beta-silicon nitride, iridium interstitial, charge state -3 by r2SCAN → Bader charge of N (one atom 5.1 Å from the defect's centre) -2.31 e
wurtzite aluminum nitride (P63mc), scandium–hafnium complex (Sc_Al–Hf_Al), charge state +1 by r2SCAN → Bader charge of N (one atom 1.3 Å from the defect's centre) -2.04 e, Bader charge of N (one atom 2.0 Å from the defect's centre) -2.25 e, Bader charge of N (mean over 2 atoms 2.6 Å from the defect's centre) -2.19 e, Bader charge of Al (one atom 2.7 Å from the defect's centre) 2.40 e, Bader charge of Al (one atom 2.8 Å from the defect's centre) 2.40 e, Bader charge of N (mean over 2 atoms 3.1 Å from the defect's centre) -2.24 e
clean Co(0001), N atom (in C2H5N; bonded to 2 C, and to 2 Co of the surface) of the adsorbed product of the step NMe2* → MeN=CH2* + H* (earlier: NMe2 is adsorbed alone), surface concentration Γ = 1.19 nm⁻² by r²SCAN on r²SCAN+rVV10 geometries (remark: the product may have lower forms) → Bader charge of N (ground state) -1.20 e, Bader charge of N (with the core hole, counting its charge) -1.20 e, adsorbate's gain of Bader electrons with the core hole (which overstates the charge transfer) 0.82
amorphous HfO2 with 6.7 OH groups/nm², N atom (in C6H19AlN3; bonded to H, 2 C and Al; donating an H bond to O) of reacted Al(NMe2)3 (turned into C6H19AlN3 (with H from the slab, on Hf and O)), surface concentration Γ = 0.84 nm⁻² by r²SCAN on r²SCAN+rVV10 geometries (remark: one small patch, and a learned potential made the glass; other products may be lower) → Bader charge of N (ground state) -1.37 e, Bader charge of N (with the core hole, counting its charge) -1.29 e, adsorbate's gain of Bader electrons with the core hole (which overstates the charge transfer) 0.13
NH2-, OH- and NH-terminated amorphous Si2N2O (1.7, 3.4 and 3.4 per nm², respectively), surface N atom (bonded to 2 H and Si, and to C of the adsorbate; donating 2 H bonds to N; 0.7 Å below the adsorbate-free surface's top heavy atom) beside intact adsorbed butanal, surface concentration Γ = 0.85 nm⁻² by r²SCAN on r²SCAN+rVV10 geometries (remark: one small patch, and a learned potential made the glass; the surface is metastable, as it has a lower form) → Bader charge of N (ground state) -1.35 e, Bader charge of N (with the core hole, counting its charge) -1.32 e
pristine monoclinic ZrO2(-111), N atom (bonded to N and O) of intact adsorbed N2O, surface concentration Γ = 0.75 nm⁻² by r²SCAN on r²SCAN+rVV10 geometries → Bader charge of N (ground state) -0.06 e
clean Mo(110), N atom (bonded to 3 C and Al) of intact adsorbed AlH3(NMe3), surface concentration Γ = 0.89 nm⁻² by r²SCAN on r²SCAN+rVV10 geometries (remark: at best metastable, as a reacted form is lower) → Bader charge of N (ground state) -1.30 e
zincblende gallium arsenide, nitrogen–magnesium complex (N_As–Mg_Ga), charge -1, atom: N with 3 Ga at 2.02 Å and 1 Mg at 2.12 Å, part of the defect by r2SCAN → Bader charge of N (ground state) -1.52 e
dimolybdenum carbide (Pbcn), interstitial nitrogen (N_i) diffusion, N substituting for C and displacing it when at rest, top saddle along the 3D diffusion path, N bonded to 4 Mo, host C shifted off ideal lattice positions by r2SCAN → Bader charge of N -1.34 e, Bader volume of N 8.8 Å³
trimolybdenum silicide (Pm-3n), V_Mo–N complex, nitrogen with 1 Si and 3 Mo in its coordination shell by r2SCAN → Bader charge of N -1.69 e, Bader volume of N 11.3 Å³
clean W(110), N atom (bonded to N, and to 3 W of the surface) of intact adsorbed N2O, surface concentration Γ = 0.88 nm⁻² by r²SCAN on r²SCAN+rVV10 geometries (remark: at best metastable, as a reacted form is lower) → Bader charge of N (ground state) -0.86 e, Bader charge of N (with the core hole, counting its charge) -0.90 e, adsorbate's gain of Bader electrons with the core hole (which overstates the charge transfer) 0.87
clean Cu(111), N atom (bonded to 2 H and N, and to Cu of the surface) of intact adsorbed tBuNHNH2, surface concentration Γ = 1.14 nm⁻² by r²SCAN on r²SCAN+rVV10 geometries → Bader charge of N (ground state) -0.83 e, Bader charge of N (with the core hole, counting its charge) -1.00 e, adsorbate's gain of Bader electrons with the core hole (which overstates the charge transfer) 0.52